Calculated properties

Crystal; Symmetry; Case; Theory; Remark; Average electron effective mass [mₑ]
2H-WTe₂; P6₃/mmc, No. 194; ultrathin sheet, number of layers: 4; DFT-LDA; -; 0.44
CsHgSbS₃; Cmc2₁, No. 36; -; DFT-LDA; -; 0.28
Sr4SeS3; Pm-3m; -; r2SCAN+D3(BJ); -; 0.40
Be₂Zn₃O₅; Imm2, No. 44; -; GGA-PBEsol; -; 0.31
ordered In₀.₅Ga₀.₅S; R3m, No. 160; ultrathin sheet, number of layers: 2; GGA-PBEsol; -; 0.20
GaAl3Sb3As; Pm; -; GGA-PBEsol; -; 0.16
HfZr2N4; I-42d; -; GGA-PBEsol; -; 0.57
KLaTi2O6; Fm-3m; -; WC; -; 0.54
Mg₃Cd₂Be₃S₈; Cmm2, No. 35; -; GGA-PBE; -; 0.26
HfZrTiS₆; R3, No. 146; -; DFT-LDA; -; 0.61
Na₂GeS₃; Cmc2₁, No. 36; -; GGA-PBEsol; -; 0.41
YInSc₄N₆; Cmmm, No. 65; -; DFT-LDA; doubtful: the gap is so narrow that the bands may be inverted; 0.25
ordered Mg₀.₇₅Zn₀.₂₅Se; P4̄3m, No. 215; -; GGA-PBE; -; 0.17
MgCd₂Cl₆; P3̄1m, No. 162; ultrathin sheet, number of layers: 3; revPBE+D3(BJ); -; 0.48
ordered Cs₀.₇₅Rb₀.₂₅H; Pm3̄m, No. 221; -; GGA-PBE; -; 0.49
YScInAlO₆; R3, No. 146; -; GGA-PBE; -; 0.46
beta-HfNI; -; -; r²SCAN; -; 0.94
WSSe; P3̄m1, No. 164; ultrathin sheet, number of layers: 2; PBE+D3(BJ); -; 0.57
As2SSeCl2; P21/m; -; PBE+D3(BJ); doubtful; 0.42
BN; P-6m2; sheet, 1 layer; DFT-LDA; -; 0.92
CaSc₂Te₂Se₂; P2/m, No. 10; -; GGA-PBE; doubtful; 0.38
HfTiSiGeO₈; I4̄m2, No. 119; -; GGA-PBE; doubtful; 5.00
Sb2Se3; Pnma; sheet, 1 layer; PBE+D3; doubtful; 0.14
Cs₂SnClI₅; I4mm, No. 107; -; GGA-PBE; doubtful: the gap is so narrow that the bands may be inverted; 0.26
CsRb5Au2Ge8; Pmm2; -; GGA-PBEsol; -; 0.64
CuTeBr; Fddd, No. 70; ultrathin sheet, 1-layer; PBE+D3(BJ); -; 1.61
PbS; -; ultrathin sheet; GGA-PBE; -; 0.16
MgGeN₂; P3m1, No. 156; -; GGA-PBE; doubtful: the gap is so narrow that the bands may be inverted; 0.12
Hf2TiSnO8; Cm; -; GGA-PBEsol; doubtful; 1.31
BaPbHf2O6; P4/mmm; -; revPBE; -; 0.68
Mg₆CdHgF₁₆; C2/m, No. 12; -; GGA-PBE; doubtful: the cell isn't fully relaxed; 0.89
Sn₃Se₂S₄; P1̄, No. 2; -; r2SCAN+D3(BJ)-ATM; -; 0.36